When a (110)-oriented slab of MnAu8Cu2 (with a thickness of about 8 Å, orientation given in the ordered crystal's own axes) is calculated with PBEsol, the a-axis lattice constant is 6.362 Å, the unit-cell parameter b is 7.385 Å, the average nearest-neighbor distance is 2.649 Å and the thickness between the outermost atoms is 7.069 Å.

We ran r2SCAN on the Cd_Pd defect in Be12Pd [I4/mmm] (substitution level 1/4) and found that its a-axis lattice constant is 7.298 Å, its lattice parameter c is 4.218 Å, its average distance from the impurity site to the 20 nearest atoms is 2.731 Å and its ΔV/V (per-atom volumes) is 2.024 %.